trirutile Ta2VO6
functional: r2SCAN+U
bulk modulus B: 206 GPa